Computed values

Calculations on a short-circuited TiN(111)/Hf₀.₅Zr₀.₅O₂(001)/TiN(111) capacitor with a polar Pca2_1 film and Ti-terminated electrodes (8 cation planes thick, ordered alloy, rock-salt TiN strained to fit the film, abrupt single-domain model, polarization counted from cubic fluorite, polarized from bottom to top, with one O vacancy between cation planes 4 and 5 from the bottom, on a site that is threefold in the bulk, one per 79 Å², neutral cell) with r2SCAN+rVV10 (remark: not checked against measurements; the film became distorted at an interface) yield a distance from the removed atom's site to the nearest zirconium after ionic relaxation of 2.16 Å, a distance from the removed atom's site to the nearest oxygen after ionic relaxation of 2.46 Å and a distance from the removed atom's site to the nearest hafnium after ionic relaxation of 2.03 Å.
With r2SCAN+rVV10, we obtain for a shorted metal-ferroelectric-metal structure of Pca2_1 Hf₀.₅Zr₀.₅O₂(001) with Ir(110) as top and bottom electrodes (8 cation planes thick, ordered alloy, fcc Ir strained to fit the film, abrupt single-domain model, polarization counted from cubic fluorite, polarized from bottom to top, with one O vacancy in the outermost layer at the top interface, one per 79 Å², neutral cell) (remark: not checked against measurements) a distance from the removed atom's site to the nearest zirconium after ionic relaxation of 2.12 Å, a distance from the removed atom's site to the nearest oxygen after ionic relaxation of 1.95 Å, a distance from the removed atom's site to the nearest iridium after ionic relaxation of 2.26 Å and a distance from the removed atom's site to the nearest hafnium after ionic relaxation of 1.71 Å.
Calculations on a shorted metal-ferroelectric-metal structure of Pca2_1 Hf₀.₅Zr₀.₅O₂(001) with Rh(110) as top and bottom electrodes (8 cation planes thick, ordered alloy, fcc Rh strained to fit the film, abrupt single-domain model, polarization counted from cubic fluorite, polarized from bottom to top, with one O vacancy in the outermost layer at the bottom interface, one per 79 Å², neutral cell) with r2SCAN+rVV10 (remark: not checked against measurements) yield a distance from the removed atom's site to the nearest zirconium after ionic relaxation of 2.12 Å, a distance from the removed atom's site to the nearest rhodium after ionic relaxation of 1.75 Å, a distance from the removed atom's site to the nearest oxygen after ionic relaxation of 2.13 Å and a distance from the removed atom's site to the nearest hafnium after ionic relaxation of 2.11 Å.
Calculations on a shorted metal-ferroelectric-metal structure of Pca2_1 Hf₀.₅Zr₀.₅O₂(001) with Mo(110) as top and bottom electrodes (8 cation planes thick, ordered alloy, bcc Mo strained to fit the film, abrupt single-domain model, polarization counted from cubic fluorite, polarized from bottom to top, with one O vacancy between cation planes 2 and 3 from the bottom, on a site that is threefold in the bulk, one per 79 Å², neutral cell) with r2SCAN+rVV10 (remark: not checked against measurements) yield a distance from the removed atom's site to the nearest zirconium after ionic relaxation of 2.41 Å, a distance from the removed atom's site to the nearest oxygen after ionic relaxation of 1.93 Å and a distance from the removed atom's site to the nearest hafnium after ionic relaxation of 2.24 Å.
With r2SCAN+rVV10, we obtain for a shorted metal-ferroelectric-metal structure of Pca2_1 Hf₀.₅Zr₀.₅O₂(001) with Pt(110) as top and bottom electrodes (8 cation planes thick, ordered alloy, fcc Pt strained to fit the film, abrupt single-domain model, polarization counted from cubic fluorite, polarized from bottom to top, with one O moved from the film's outermost layer into the electrode at the top interface, one per 79 Å², neutral cell) (remark: not checked against measurements; the electrode is strained by up to 5.7%; an electrode reconstructed; the defect is spread over several sites) a distance from the removed atom's site to the nearest zirconium after ionic relaxation of 2.02 Å, a distance from the removed atom's site to the nearest platinum after ionic relaxation of 1.52 Å, a distance from the removed atom's site to the nearest oxygen after ionic relaxation of 2.03 Å, a distance from the removed atom's site to the nearest hafnium after ionic relaxation of 1.86 Å and a distance from the moved O to the nearest Pt (after relaxation) of 2.01 Å.
Calculations on a short-circuited metal-ferroelectric-metal capacitor with (001)-oriented Pca21 Hf₀.₅Zr₀.₅O₂ and CoAl(110) electrodes (8 cation planes thick, ordered alloy, CsCl-type CoAl strained to fit the film, abrupt single-domain model, polarization counted from cubic fluorite, polarized from bottom to top, with one O moved from the film's outermost layer into the electrode at the top interface, one per 79 Å², neutral cell) with r2SCAN+rVV10 (remark: not checked against measurements; the electrode is strained by up to 6.9%) yield a distance from the removed atom's site to the nearest zirconium after ionic relaxation of 1.86 Å, a distance from the removed atom's site to the nearest oxygen after ionic relaxation of 1.82 Å, a distance from the removed atom's site to the nearest hafnium after ionic relaxation of 2.30 Å, a distance from the removed atom's site to the nearest aluminum after ionic relaxation of 2.39 Å, a distance from the moved O to the nearest Co (after relaxation) of 1.93 Å and a distance from the moved O to the nearest Al (after relaxation) of 1.83 Å.
With r2SCAN+rVV10, we obtain for a short-circuited metal-ferroelectric-metal capacitor with (001)-oriented Pca21 Hf₀.₅Zr₀.₅O₂ and IrAl(110) electrodes (8 cation planes thick, ordered alloy, CsCl-type IrAl strained to fit the film, abrupt single-domain model, polarization counted from cubic fluorite, polarized from bottom to top, with one O vacancy in the outermost layer at the top interface, one per 79 Å², neutral cell) (remark: not checked against measurements) a distance from the removed atom's site to the nearest zirconium after ionic relaxation of 1.98 Å, a distance from the removed atom's site to the nearest oxygen after ionic relaxation of 2.19 Å, a distance from the removed atom's site to the nearest iridium after ionic relaxation of 2.00 Å, a distance from the removed atom's site to the nearest hafnium after ionic relaxation of 1.85 Å and a distance from the removed atom's site to the nearest aluminum after ionic relaxation of 2.90 Å.